{"compound": "2H-silicon carbide", "system": "-4.5% uniaxial strain along [0001]", "method": "DFT (r2SCAN)", "mean lateral strain ε_lat [%]": 0.430}
{"compound": "Ba2Y2LiAg3", "space_group": "I4mm, No. 107", "system": "-1.5% uniaxial strain along [001]", "method": "DFT (r2SCAN)", "mean lateral strain ε_lat [%]": 0.447}
{"compound": "Pd2Ni", "space_group": "I4/mmm, No. 139", "system": "+1% uniaxial strain along [001]", "method": "DFT (r2SCAN)", "mean lateral strain ε_lat [%]": -0.409}
{"compound": "Ga6Se5S", "space_group": "P3m1, No. 156", "system": "+2.4% uniaxial strain along [1-100]", "method": "r2SCAN+D3(BJ)", "mean lateral strain ε_lat [%]": -0.568}
{"compound": "CdI2-type silicon disulfide", "space_group": "P-3m1, No. 164", "system": "+1.5% uniaxial strain along [11-20]", "method": "r2SCAN+D3(BJ)", "mean lateral strain ε_lat [%]": -0.249}
{"compound": "ordered Ga0.25Al0.75As0.25Sb0.75", "space_group": "R3m, No. 160", "system": "-1.5% uniaxial strain along [1-100]", "method": "DFT (r2SCAN)", "mean lateral strain ε_lat [%]": 0.362}
{"compound": "ordered SnSSe0.5Te0.5", "space_group": "P3m1, No. 156", "system": "+0.5% uniaxial strain along [1-100]", "method": "r2SCAN+D3(BJ)", "mean lateral strain ε_lat [%]": -0.167}
{"compound": "1T-NbTe2", "space_group": "P-3m1", "system": "+2.25% uniaxial strain along [11-20]", "method": "r2SCAN+D3(BJ)", "mean lateral strain ε_lat [%]": -0.571}
{"compound": "MgZnO2", "space_group": "P3m1", "system": "+1.5% uniaxial strain along [0001]", "method": "DFT (r2SCAN)", "mean lateral strain ε_lat [%]": -0.445}
{"compound": "ordered Mg0.2Cd0.8O", "space_group": "I-4, No. 82", "system": "-0.75% uniaxial strain along [001]", "method": "hybrid DFT (HSE06)", "mean lateral strain ε_lat [%]": 0.336}
{"compound": "La3In2Ga", "space_group": "P-3m1", "system": "+1.5% uniaxial strain along [11-20]", "method": "DFT (r2SCAN)", "mean lateral strain ε_lat [%]": -0.442}
{"compound": "BeZnS2", "space_group": "P-4m2, No. 115", "system": "+3% uniaxial strain along [001]", "method": "DFT (r2SCAN)", "mean lateral strain ε_lat [%]": -0.972}
{"compound": "BaMgAg2V2O8", "space_group": "P-3, No. 147", "system": "+1.5% uniaxial strain along [1-100]", "method": "hybrid DFT (HSE06)", "mean lateral strain ε_lat [%]": -0.516}
{"compound": "SiGe4C", "space_group": "P3m1, No. 156", "system": "+1.5% uniaxial strain along [1-100]", "method": "DFT (r2SCAN)", "mean lateral strain ε_lat [%]": -0.328}
{"compound": "FrTl2NbS4", "space_group": "I-42m, No. 121", "system": "+0.8% uniaxial strain along [110]", "method": "DFT (r2SCAN)", "mean lateral strain ε_lat [%]": -0.382}
{"compound": "ordered Hf0.5Zr0.5Se1.5Te0.5", "space_group": "P3m1, No. 156", "system": "-2.25% uniaxial strain along [1-100]", "method": "r2SCAN+D3(BJ)", "mean lateral strain ε_lat [%]": 0.453}
{"compound": "Pb5S2Se2Te", "space_group": "R3m", "system": "-1% uniaxial strain along [0001]", "method": "hybrid DFT (HSE06)", "mean lateral strain ε_lat [%]": 0.335}
{"compound": "RbBeCl3", "space_group": "Cmc21", "system": "+0.8% uniaxial strain along [001]", "method": "DFT (r2SCAN)", "mean lateral strain ε_lat [%]": -0.281}
{"compound": "ordered AlSb0.5As0.5", "space_group": "P4/mmm, No. 123", "system": "+1.2% uniaxial strain along [110]", "method": "DFT (r2SCAN)", "mean lateral strain ε_lat [%]": -0.296}
{"compound": "Ga6P2AsSb3", "space_group": "P3m1, No. 156", "system": "+1.2% uniaxial strain along [0001]", "method": "DFT (r2SCAN)", "mean lateral strain ε_lat [%]": -0.205}
{"compound": "ReB2-type ruthenium diboride", "space_group": "P6_3/mmc, No. 194", "system": "+2% uniaxial strain along [0001]", "method": "DFT (r2SCAN)", "mean lateral strain ε_lat [%]": -0.484}
{"compound": "Li7TaO6", "space_group": "R3", "system": "+2.4% uniaxial strain along [0001]", "method": "DFT (r2SCAN)", "mean lateral strain ε_lat [%]": -0.642}
{"compound": "ScZn2SbO6", "space_group": "R3, No. 146", "system": "+1.2% uniaxial strain along [0001]", "method": "DFT (r2SCAN)", "mean lateral strain ε_lat [%]": -0.303}
{"compound": "BaCu2Al", "space_group": "R-3m, No. 166", "system": "+1.5% uniaxial strain along [0001]", "method": "DFT (r2SCAN)", "mean lateral strain ε_lat [%]": -0.173}